{"compound": "Zn4SeS3", "space_group": "P-43m, cubic", "system": "phosphorus in an interstitial position, ordered compound, μi set to the pure elements", "method": "rev-vdW-DF2 with HSE06 band edges", "remark": "a lower state may be missing; not checked against measurements", "formation energy ΔEf with the Fermi level at the center of the bandgap [eV]": 3.35, "energetically most favorable charge state, Fermi level halfway between VBM and CBM [e]": 0.00}
{"compound": "ScAl7N8", "space_group": "Cm", "system": "Ca on Sc's site, an ordered alloy, with the pure elements as reservoirs", "method": "rev-vdW-DF2 with HSE06 band edges", "remark": "not checked against measurements", "formation energy ΔEf with the Fermi level at the center of the bandgap [eV]": 3.07, "energetically most favorable charge state, Fermi level halfway between VBM and CBM [e]": -1}
{"compound": "Al2SbAs", "space_group": "P-4m2, tetragonal", "system": "barium substitutional on aluminum, ordered compound, μi set to the pure elements", "method": "r2SCAN+rVV10 with HSE06 band edges", "remark": "not converged with the cell's size; not checked against measurements", "formation energy ΔEf with the Fermi level at the center of the bandgap [eV]": 1.08, "energetically most favorable charge state, Fermi level halfway between VBM and CBM [e]": 0.00}
{"compound": "sphalerite zinc selenide", "system": "strontium substitutional on zinc, chemical potentials referenced to the elemental phases", "method": "rev-vdW-DF2 with HSE06 band edges", "remark": "not converged with the cell's size; not checked against measurements", "formation energy ΔEf with the Fermi level at the center of the bandgap [eV]": -0.79, "energetically most favorable charge state, Fermi level halfway between VBM and CBM [e]": 0.00}
{"compound": "1T-hafnium disulfide", "space_group": "P-3m1, trigonal", "system": "barium substitutional on hafnium, chemical potentials referenced to the elemental phases", "method": "r2SCAN+rVV10 with HSE06 band edges", "remark": "not checked against measurements", "formation energy ΔEf with the Fermi level at the center of the bandgap [eV]": 3.04, "energetically most favorable charge state, Fermi level halfway between VBM and CBM [e]": 0.00}
{"compound": "GeSi3", "space_group": "P-4m2, tetragonal", "system": "magnesium substitutional on silicon, at the 2g position of the ordered alloy, a site surrounded by 2 Si and 2 Ge atoms at 2.38 Å on average, with chemical potentials set to their elemental values", "method": "HSE06", "remark": "not checked against measurements", "formation energy ΔEf with the Fermi level at the center of the bandgap [eV]": 2.43, "energetically most favorable charge state, Fermi level halfway between VBM and CBM [e]": -1, "formation energy at the VBM for charge state -1 [eV]": 2.89, "formation energy at the VBM for charge state -2 [eV]": 3.55}
{"compound": "InAlP2", "space_group": "P-4m2, tetragonal", "system": "carbon substitutional on aluminum, chemical potentials referenced to the elemental phases", "method": "HSE06", "remark": "not checked against measurements", "formation energy ΔEf with the Fermi level at the center of the bandgap [eV]": 5.64, "energetically most favorable charge state, Fermi level halfway between VBM and CBM [e]": 1, "formation energy at the VBM for charge state +1 [eV]": 4.51, "formation energy at the VBM for charge state 0 [eV]": 5.89, "formation energy at the VBM for charge state -1 [eV]": 7.38}
{"compound": "zinc-blende gallium phosphide", "system": "rhenium substitutional on gallium, chemical potentials referenced to the elemental phases", "method": "rev-vdW-DF2 with HSE06 band edges", "remark": "not checked against measurements", "formation energy ΔEf with the Fermi level at the center of the bandgap [eV]": 2.41, "energetically most favorable charge state, Fermi level halfway between VBM and CBM [e]": 0.00}
{"compound": "HZO", "space_group": "Cmmm, orthorhombic", "system": "lithium substitutional on hafnium, chemical potentials referenced to the elemental phases", "method": "rev-vdW-DF2 with HSE06 band edges", "remark": "not checked against measurements", "formation energy ΔEf with the Fermi level at the center of the bandgap [eV]": 6.17, "energetically most favorable charge state, Fermi level halfway between VBM and CBM [e]": -3}
{"compound": "ferroelectric lithium tantalate", "space_group": "R3c, rhombohedral", "system": "beryllium substitutional on tantalum, chemical potentials referenced to the elemental phases", "method": "HSE06", "remark": "a hybrid suits this metal reservoir poorly; not checked against measurements", "formation energy ΔEf with the Fermi level at the center of the bandgap [eV]": 6.45, "energetically most favorable charge state, Fermi level halfway between VBM and CBM [e]": -3, "formation energy at the VBM for charge state -3 [eV]": 14.59}
{"compound": "MgZn7Se8", "space_group": "F-43m, cubic", "system": "chromium substitutional on zinc, chemically ordered alloy, 4b position with a first shell of 4 Se at a mean radius of 2.47 Å, each μ fixed at its elemental-phase value", "method": "rev-vdW-DF2 with HSE06 band edges", "remark": "not checked against measurements", "formation energy ΔEf with the Fermi level at the center of the bandgap [eV]": 1.68, "energetically most favorable charge state, Fermi level halfway between VBM and CBM [e]": 0.00}
{"compound": "monoclinic arsenic selenide", "system": "cobalt in an interstitial position, μ_Co − μ_Co(elemental) = 0 eV", "method": "r2SCAN+rVV10 with HSE06 band edges", "remark": "a lower state may be missing; not checked against measurements", "formation energy ΔEf with the Fermi level at the center of the bandgap [eV]": 0.46}
{"compound": "YAl3N4", "space_group": "Cm, monoclinic", "system": "barium substitutional on aluminum, alloy with ordered site occupancy, 2a crystallographic site with 4 adjacent nitrogen atoms, 1.96 Å away on average, μi set to the energy per atom of each pure element", "method": "r2SCAN with HSE06 band edges", "remark": "not converged with the cell's size; not checked against measurements", "formation energy ΔEf with the Fermi level at the center of the bandgap [eV]": 2.91, "energetically most favorable charge state, Fermi level halfway between VBM and CBM [e]": -1}
{"compound": "alpha-quartz germania", "space_group": "P3121, trigonal", "system": "rhodium substitutional on germanium, chemical potentials referenced to the elemental phases", "method": "rev-vdW-DF2 with HSE06 band edges", "remark": "not checked against measurements", "formation energy ΔEf with the Fermi level at the center of the bandgap [eV]": 5.45, "energetically most favorable charge state, Fermi level halfway between VBM and CBM [e]": 0.00}
{"compound": "indium gallium zinc oxide", "space_group": "R3m, rhombohedral", "system": "cobalt in an interstitial position, chemical potentials referenced to the elemental phases", "method": "HSE06", "remark": "a lower state may be missing; a hybrid suits this metal reservoir poorly; not checked against measurements", "formation energy ΔEf with the Fermi level at the center of the bandgap [eV]": -0.23, "energetically most favorable charge state, Fermi level halfway between VBM and CBM [e]": 2, "formation energy at the VBM for charge state +2 [eV]": -3.29, "formation energy at the VBM for charge state +1 [eV]": -0.41}
{"compound": "GaAl3P4", "space_group": "P-43m, cubic", "system": "manganese in an interstitial position, ordered compound, μi set to the pure elements", "method": "rev-vdW-DF2 with HSE06 band edges", "remark": "a lower state may be missing; not checked against measurements", "formation energy ΔEf with the Fermi level at the center of the bandgap [eV]": 1.80, "energetically most favorable charge state, Fermi level halfway between VBM and CBM [e]": 1}